[PBEsol] Ta4IrCo in P4/mcc, neutral vacancy on the cobalt sublattice, 24-atom cell, from the pure elements: E_form = 2.99 eV
[rev-vdW-DF2] LaPd2Ge in Pnma, copper at the palladium position, 1 in 16: density of states within about 0.4 eV of the Fermi energy = 0.433 states/eV per atom
[mBEEF] Mg4Pd5Au in P4/mmm (remark: doubtful: it includes the strain energy of another functional's geometry): enthalpy of formation = -0.72 eV atom⁻¹
[WC] ZrNiAuAl in P-6m2: density of states within about 0.4 eV of the Fermi energy = 0.477 states/eV per atom
[r2SCAN+rVV10] La2CoCuO6(11-20) in R-3, 10.9 Å film (remark: doubtful): E_vac − E_CBM = 5.30 eV
[r2SCAN] Hf4Zr3C7 in R3m, neutral C vacancy (site 5 of 7), 42-atom cell, from the pure elements: E_form = 1.25 eV
[r2SCAN] Ti2CrCo in P4/mmm, neutral vacancy on the titanium sublattice, 32-atom cell, from the pure elements: E_form = 1.41 eV
[r2SCAN+SOC] Sc4SnC2Se in P-6m2, neutral selenium-on-tin antisite, 32-atom cell, from the pure elements (remark: doubtful: it includes the strain energy of another functional's geometry): E_form = -0.93 eV
[PET-MAD-S 1.6+D3(BJ) (machine-learned potential)] Nb4Rh5As5 in I-4, sulfur at the arsenic position (8-fold site), 1 in 15: energy of substitution = 0.26 eV
[HSE06] Mg7PTe8 in Cm, far pair: closest separation of the P atom pair = 5.588 Å
[PBEsol] CsKNa2Se2 in P4mm: volume per atom = 30.8 Å^3/atom
[r2SCAN+rVV10] LaNiAl4Ge2(10-10) in R-3m, 5.9 Å film: E_vac − E_F = 4.12 eV